DFT results

Na3Cd2NpSe6 in C2/m | r2SCAN+rVV10 | mean Na Bader volume 9.4 Å³ | mean Cd Bader volume 17.7 Å³ | mean Np Bader volume 19.4 Å³ | mean Se Bader volume 34.4 Å³
cobalt rhodium telluride Co3RhTe8 in C2/m | r2SCAN+rVV10 | mean Co Bader volume 12.2 Å³ | mean Rh Bader volume 17.6 Å³ | mean Te Bader volume 27.6 Å³
Hf2Cr3Al intermetallic in R-3m | r2SCAN | mean Hf Bader volume 16.9 Å³ | mean Cr Bader volume 17.0 Å³ | mean Al Bader volume 15.8 Å³
ScRh3Zn2 intermetallic in P-3m1 | r2SCAN | mean Sc Bader volume 9.2 Å³ | mean Rh Bader volume 17.8 Å³ | mean Zn Bader volume 11.4 Å³
SrPd2Au intermetallic in R-3m | r2SCAN | mean Sr Bader volume 18.1 Å³ | mean Pd Bader volume 20.3 Å³ | mean Au Bader volume 22.0 Å³
YRhInAl4 intermetallic in P4/mmm | r2SCAN | mean Y Bader volume 15.5 Å³ | mean Rh Bader volume 37.1 Å³ | mean In Bader volume 26.7 Å³ | mean Al Bader volume 13.1 Å³
Ga2STe2 in Cc | r2SCAN+rVV10 | mean Ga Bader volume 16.3 Å³ | mean Te Bader volume 38.9 Å³ | mean S Bader volume 32.4 Å³
CaCm(PO4)2 in P-1 | r2SCAN | mean Ca Bader volume 11.6 Å³ | mean atomic basin volume of curium from Bader analysis 15.7 Å³ | mean P Bader volume 2.7 Å³ | mean O Bader volume 13.7 Å³